{"compound": "Cu2Al3AsSe4", "space_group": "P-4m2", "method": "r2SCAN meta-GGA", "ρ [g/cc]": 4.55, "cohesive energy (E_coh) [eV/atom]": 3.87}